First-principles data

* O vacancy near the interface of SiO2 on Si-strained Si0.5Ge0.5(001), 0.9 Å into the Si0.5Ge0.5 from interface 1, total charge 0, reaction: among the atoms of Si-Si + NH3, a step that breaks N-H and forms Si-H: DFT-r2SCAN (remark: one path at one site in one model; a more direct path may be much lower; not checked against measurements) forward barrier 0.42 eV, reverse barrier 0.86 eV
* Si3≡Si• dangling bond near the Al2O3/Si(001) interface, 0.5 Å into the Si from interface 2, the lower (001) face of Si against Al2O3, total charge 0, reaction: Si-H → bare Si + H on a nearby anion: DFT-HSE06 (remark: one path at one site in one model; this method missed its lab check) forward barrier 1.91 eV, reverse barrier 0.85 eV, reaction energy (final less initial state) 1.06 eV
* a Si dangling bond (backed by two Si and one O) near the interface of HfSiO4 on Si(001), 0.7 Å into the Si from interface 1, the upper (001) face of Si against HfSiO4, total charge 0, reaction: Si-H + HF → Si-F + H2: r2SCAN+rVV10 (remark: one path at one site in one model; not checked against measurements) forward barrier 0.46 eV, reverse barrier 1.44 eV, reaction energy (final less initial state) -0.98 eV
* near-interface Si dangling-bond defect backed by one Si and two O in SiO2 on Si(001) (model 2), 0.9 Å into the amorphous SiO2 from interface 1, total charge 0, reaction: Si-F → bare Si + F in a nearby bond: DFT-r2SCAN (remark: one path at one site in one model; a route with other bond changes is lower; more than one step, with one saddle converged; not checked against measurements) forward barrier 3.12 eV
* normal Hf-O bond in the near-interface region of HfO2 on Si(001), 1.7 Å into the amorphous HfO2 from interface 1, the upper (001) face of Si against HfO2, total charge 0, reaction: among the atoms of Hf-O + HF, a step that breaks Si-O, O-Hf, O-H and Hf-F and forms Si-F, O-H and O-Hf: DFT-HSE06 (remark: one path at one site in one model; a more direct path may be much lower; not checked against measurements) forward barrier 2.44 eV, reverse barrier 0.99 eV
* a regular O atom near the interface of amorphous SiO2 on amorphous InGaZnO4 (model 2), 4.2 Å into the amorphous InGaZnO4 from interface 1, total charge +1, reaction: O-H → H on another O, sought towards the channel's middle: DFT-r2SCAN (remark: one path at one site in one model; an end point may not be fully relaxed; the climb out of an intermediate well exceeds this barrier; more than one step, with one saddle converged; not checked against measurements) forward barrier 0.40 eV
* O vacancy near the interface of amorphous SiO2 on monolayer MoS2, 4.5 Å into the amorphous SiO2 from interface 1, total charge 0, reaction: Si-Si + H2O → Si-OH + H-Si: HSE06+D3(BJ) (remark: one path at one site in one model; may include a change elsewhere in the stack; the reactants have a lower arrangement; not checked against measurements) forward barrier 2.23 eV
* unsaturated bond on a Si atom bonded to three C atoms, close to the interface of Al2O3 on 4H-SiC(0001), 0.8 Å into the 4H-SiC from interface 1, the Si face, (0001), of 4H-SiC against Al2O3, total charge 0, reaction: Si• + HCl → Si-Cl + H: LC-ωPBE (remark: one path at one site in one model; the start was held apart, and is no minimum; a doubtful saddle; no saddle lies above both ends; not checked against measurements) forward barrier 0.00 eV
* ordinary bond between two As atoms in the near-interface region of Al2O3 on (001)-oriented, As-terminated GaAs, 1.0 Å into the GaAs from interface 1, the upper As-terminated (001) face of GaAs against Al2O3, total charge +1, reaction: among the atoms of As-H-As, a step that breaks As-As and As-H and forms As-As and As-H: DFT-r2SCAN (remark: one path at one site in one model; a more direct path may be much lower; not checked against measurements) forward barrier 0.66 eV, reverse barrier 0.94 eV
* O-vacancy defect near the interface of an amorphous HfO2 film on amorphous SiO2, 0.6 Å into the amorphous HfO2 from interface 2, total charge 0, reaction: the O vacancy + H2 → 2 H on its cations: DFT-HSE06 (remark: one path at one site in one model; not checked against measurements) forward barrier 0.45 eV, reverse barrier 2.13 eV, reaction energy (final less initial state) -1.69 eV
* three-Ga-backed N dangling-bond trap near SiO2 on polar-face Al0.25Ga0.75N, 0.9 Å into the Al0.25Ga0.75N from interface 2, the N face, (000-1), of Al0.25Ga0.75N against SiO2, total charge 0, reaction: N-H + H′2 → N-H′ + HH′: HISS (remark: one path at one site in one model; not checked against measurements) forward barrier 2.65 eV, reverse barrier 2.65 eV, reaction energy (final less initial state) 0.00 eV
* O vacancy in the near-interface region of SiO2 on polar-face 4H-SiC, 3.5 Å into the amorphous SiO2 from interface 1, the Si face, (0001), of 4H-SiC against SiO2, total charge +1, reaction: Si-H-Si → Si-Si + H on a nearby anion: DFT-HSE06 (remark: one path at one site in one model; not checked against measurements) forward barrier 2.55 eV
* regular Si-O bond near the interface of amorphous-SiO2-supported orthorhombic Hf0.5Zr0.5O2(100), 0.6 Å into the amorphous SiO2 from interface 1, total charge 0, reaction: Si-O + HCl → Si-Cl + H-O: DFT-r2SCAN (remark: one path at one site in one model; not checked against measurements) forward barrier 2.98 eV, reverse barrier 2.01 eV, reaction energy (final less initial state) 0.97 eV
* threefold-coordinated Ga with a dangling bond, bonded to two As and one O, near the interface of Al2O3 on the cation-terminated In0.5Ga0.5As(001) surface, 0.5 Å into the In0.5Ga0.5As from interface 1, the upper cation-terminated (001) face of In0.5Ga0.5As against Al2O3, total charge 0, reaction: among the atoms of Ga-H + HCl, a step that breaks Cl-H and forms In-Cl, Al-O and H-H: RPBE (remark: one path at one site in one model; a more direct path may be much lower; the H2 is bound to the site; the start is hardly a minimum; no saddle lies above both ends; not checked against measurements) forward barrier 0.00 eV
* an N dangling bond (backed by two Si) near the interface of Si3N4 on GaN(1-100), 3.1 Å into the amorphous Si3N4 from interface 1, total charge 0, reaction: N• + H2 → N-H + H: HISS (remark: one path at one site in one model; not checked against measurements) forward barrier 0.28 eV, reverse barrier 0.89 eV, reaction energy (final less initial state) -0.60 eV
* an N vacancy near the interface of pseudomorphic Al0.5Ga0.5N on GaN(0001), 1.6 Å into the GaN from interface 1, the Ga face, (0001), of GaN against Al0.5Ga0.5N, total charge +2, reaction: H in the N vacancy → the vacancy + H on a nearby anion: DFT-HSE06 (remark: one path at one site in one model; not checked against measurements) forward barrier 2.34 eV, reverse barrier 1.01 eV, reaction energy (final less initial state) 1.33 eV